DFT results

## sinoite (Si2N2O), Al_Si–O_N center, charge +1, spin 1/2, about C1 symmetry, nucleus: O with 2 Si at 1.73 Å and 1 Al at 1.85 Å, part of the defect, 2.89 Å from the atom with the most spin
HSE results
principal ¹⁷O hyperfine value (smallest in size): 0.79 MHz
principal ¹⁷O hyperfine value (middle in size): 1.37 MHz
principal ¹⁷O hyperfine value (largest in size): 1.50 MHz
core-polarization part of the isotropic ¹⁷O hyperfine coupling: -0.12 MHz

## (0001) surface of GaN with an F : top-Ga ratio of 3 : 4, etch step *GaF + *N + HF(g) + H2O(g) → *GaF-F + *N-H + H2O(g), where F is shared with Ga (HF splitting its H-F bond over GaF and N, with H2O as the proton's relay), initial N site coordination: 4 Ga at 1.95/1.97/1.98/1.99 Å, A_cell = 1.05 nm²
HSE06-D3(BJ)//r2SCAN+rVV10 results
remark: not checked against measurements; other bonds change too; the polar slab has an unscreened field; the product isn't quite the equation's
reaction energy (from the separated reactants to the adsorbed products, before desorption): -1.88 eV

## the transition state in the aqueous cleavage of the Sn-N bond of SnF3-NHSn(OH)3 (a cluster model of the oxidised surface of a nitride of Sn) by acid hydrolysis with H3O⁺, 3 further explicit waters, etchant at 1 mol/L, hydrolysis; at this point: Sn-N breaks and H transfer
ωB97M-V/SMD//B3LYP-D4 results
Sn-N Wiberg bond order (bond to the leaving group): 0.05
intrinsic atomic orbital charge on the central Sn: 2.09 e
intrinsic atomic orbital charge on the leaving N: -0.97 e

## a-In-Zn-O (cation ratio In:Zn = 2:1), In atom (with a share of the trapped electrons; neighbours O at 2.14, 2.16, 2.21 and 2.26 Å; nearest metal In at 3.22 Å; 2.03 Å from the defect) at an O vacancy with one H 4.4 Å away (charge -1; as H on metal; the missing O was bonded to 2 In and 2 Zn; the metals nearest to the vacant site are In at 1.8 Å, In at 2.0 Å, Zn at 2.2 Å, Zn at 3.2 Å and In at 3.5 Å)
LAK on r2SCAN geometries results
remark: such values missed their lab check, which had only other elements; a learned potential made the glass; the structure isn't a minimum in HSE06; it may ionize in a larger cell; metals trap two of the electrons, and in HSE06 such forms are almost never as stable as charge +1
quadrupole coupling C_Q of ¹¹⁵In: 203 MHz
field-gradient asymmetry η: 0.68